{"formula": "Hf2IrAl3(01-15) surface", "sg": "R-3m", "xc": "r²SCAN", "surface energy γ [J/m²]": 2.14}
{"formula": "TaTc", "sg": "Pm-3m", "case": "(111) surface", "xc": "r²SCAN", "surface energy γ [J/m²]": 3.57}
{"formula": "RbMnHfF7(110) surface", "sg": "Cmcm", "xc": "r2SCAN+U", "surface energy γ [J/m²]": 0.43}
{"formula": "Li2AuSn", "sg": "F-43m", "case": "(210) surface", "xc": "r²SCAN", "surface energy γ [J/m²]": 0.84}
{"formula": "Fe3PdN(111) surface", "sg": "Pm-3m", "xc": "r²SCAN", "surface energy γ [J/m²]": 1.97}
{"formula": "TlTa3O8F2(021) surface", "sg": "Cmmm", "xc": "r²SCAN", "remark": "may be polar", "surface energy γ [J/m²]": 1.01}
{"formula": "Ga9As8N", "sg": "P1", "case": "(10-2) surface", "xc": "r2SCAN+rVV10", "surface energy γ [J/m²]": 0.81}
{"formula": "L10 MgIn(100) surface", "xc": "r²SCAN", "surface energy γ [J/m²]": 0.63}